r²SCAN gives scandium sesquiselenide (No. 167) a nearest neighbours (Sc–Se) of 2.68 Å.
r²SCAN predicts that Mn<sub>2</sub>AlCr<sub>3</sub>Se<sub>8</sub> (No. 166) has a mean electron effective mass of 0.56 m_e.